a study of an altermagnet's splitting in HSE06 (with r²SCAN+U's k-mesh correction) predicts that LiV2F5 (space group I41/amd) has a mean altermagnetic splitting in HSE06 of 0.028 eV.
a test of r²SCAN+U's magnetic order (no splitting calculated) gives monoclinic NaZr2VF11 (space group C2/m) a mean altermagnetic splitting in HSE06 of 0.000 eV.
a test of r²SCAN+U's magnetic order (no splitting calculated) gives triclinic FeTiF6 (space group P-1) a mean altermagnetic splitting in HSE06 of 0.000 eV.
a test of r²SCAN+U's magnetic order (no splitting calculated) gives MnVO4 (space group Cc) a mean altermagnetic splitting in HSE06 of 0.000 eV.
a test of r²SCAN+U's magnetic order (no splitting calculated) predicts that monoclinic MnVO3F (space group Cc) has a mean altermagnetic splitting in HSE06 of 0.000 eV.
a test of r²SCAN+U's magnetic order (no splitting calculated) predicts that monoclinic NiOsO3(OH) (space group Pc) has a mean altermagnetic splitting in HSE06 of 0.000 eV.
a study of an altermagnet's splitting in HSE06 (with r²SCAN's k-mesh correction) predicts that ZnMnCrO4 (space group P43) (remark: from a coarse k-mesh) has a mean altermagnetic splitting in HSE06 of 0.048 eV.
a test of r²SCAN's magnetic order (no splitting calculated) predicts that orthorhombic NaCu2F6 (space group Imma) has a mean altermagnetic splitting in HSE06 of 0.000 eV.